Calculated properties

r2SCAN+U predicts that Sr2CoGaO5 [Pnma] has a max. atomic moment of 2.84 μ_B and a J_s of 0.00 T. DFT (r2SCAN) predicts that NaZnH3 [No. 57] has a D_calc of 2.66 g/cm³, an energy relative to the most stable decomposition products of 24 meV per atom and an E_coh of 2.05 eV atom⁻¹. DFT (r2SCAN) gives Laves phase Mg2Cu3Si a theoretical energy band gap of 0.00 eV. DFT-PBE predicts that Ti4MoAl3 [No. 166] has a shear modulus of elasticity of 37.6 GPa and a Young's modulus E of 103 GPa. PBEsol+DMFT at 600 K with a fixed double counting, paramagnetic predicts that ScMn2FeIr4 [Cmmm] (double counting: fixed, kelvin: 600) has an energy gap from paramagnetic DMFT of 0.0 eV, a max. long-lived local moment m_z (DMFT, PM phase) of 3.7 μ_B and a maximum instantaneous local moment along a single axis (DMFT) of 3.81 μ_B. DFT (r2SCAN) gives AlBO3 [C2/c] an E_form of -2.90 eV atom⁻¹. DFT-PBE predicts that Lu3O3(BO3) [No. 2] has a total magnetic moment per atom of 0.00 μ_B/atom. DFT (r2SCAN) gives mu-Ta6Fe7 an E_form of -0.09 eV atom⁻¹. DFT (r2SCAN) predicts that ScRh4Zn3 [Im-3m] has a theoretical energy band gap of 0.00 eV. DFT-PBE gives Li9Al [C2/m] a total magnetic moment per atom of 0.00 μ_B/atom. DFT (r2SCAN) predicts that Mg2Ni3GaO8 [C2/m] (remark: the magnetic order is undecided) has a total magnetic moment per atom of 0.21 μ_B/atom. DFT (r2SCAN) predicts that Mg3O(CN2)2 [No. 164] (remark: without LO-TO splitting) has a top zone-centre optical mode of 2310 cm^-1. DFT-PBE gives Au4In [No. 87] a theoretical energy band gap of 0.00 eV. hybrid DFT (HSE06) gives K3LiAg2As2 [No. 12] a theoretical energy band gap of 1.72 eV. r2SCAN+rVV10 gives Fe3O3Br2 [No. 71] a total magnetic moment per atom of 0.00 μ_B/atom. DFT-PBE gives CrNb3Se6 [No. 182] an E_form of -0.85 eV atom⁻¹. PBE force theorem, mean field gives CoF3 [No. 15] (transition: Néel) a mean-field Néel temperature from the magnetic force theorem of 246 K. DFT (r2SCAN) predicts that Na3Ni2(SO4)2F3 [Fmm2] (element: Na) has an average Na binding energy of 5.14 eV atom⁻¹, an average open-circuit voltage (OCV) for full sodium removal of 5.14 V, a volume change upon sodium uptake relative to the sodium-free structure of 10.3 %, an energy above the convex hull of competing phases for the host emptied of all sodium of 170 meV per atom and a theoretical gravimetric energy density (Na-ion cathode) of 949 Wh/kg. r2SCAN+rVV10 predicts that Ge2AsTe [No. 166] has a mean atomic volume of 25.4 A^3/atom. DFT (r2SCAN) predicts that Mg2Cu [No. 70] has a shear modulus of elasticity of 34 GPa and a Young's modulus E of 86 GPa. r2SCAN+rVV10 gives MgMn2Te3 [No. 193] a mean atomic volume of 24.8 A^3/atom. r2SCAN+rVV10 predicts that LuAgTe2 [No. 113] has a D_calc of 7.96 g/cm³, an energy relative to the most stable decomposition products of 5 meV per atom and an E_coh of 4.19 eV atom⁻¹. Measurements on LuAgTe2 (trigonal, CuScS2 type, P3m1) find a density of 8.06 g/cm³ (X-ray). DFT (r2SCAN) predicts that MgMn2Ni4Sn [No. 123] has a D_calc of 7.63 g/cm³, an E_coh of 3.97 eV atom⁻¹ and a density of states at the Fermi level of 0.592 per eV per atom. an optimally tuned hybrid (PBE-based) gives CsSc(SO4)2 [No. 147] a tuned fraction of short-range exact exchange of 40.0 % and a spatial spread of the Wannier orbital on which the hybrid functional is tuned of 3.18 Å².